Calculated properties

Crystal, Case, Functional, Remark, ΔIIR gained per cell (equal-height single line) [km/mol]
α-cristobalite SiO2(101) with 4.9 single silanols per nm², "gain peak (mostly the O-H stretch of weakly hydrogen-bonded OH bonded to Si) in the infrared difference spectrum (after less before, reacting groups only, field normal to the surface, 20 cm-1 line width) of the step O-SiMe3* + SiCl4 → O-SiCl3* + SiMe3Cl (earlier: SiMe3(NMe2) binds at O-H and loses NMe2 as HNMe2), 1.6 nm² cell", r²SCAN+rVV10, not checked against measurements; the product may have lower forms, 80
bare silicon (001) surface with a 2×1 reconstruction, "gain peak (mostly the Si-H stretch of SiH bonded to B, two Si and Sn) in the infrared difference spectrum (after less before, reacting groups only, field normal to the surface, 20 cm-1 line width) of the step BH3(g) → BH2* + H* (at the two atoms of one dimer (bare Si and bare Sn)), simulation cell of 2.4 nm²", r²SCAN+rVV10, not checked against measurements; the product may have lower forms, 4.2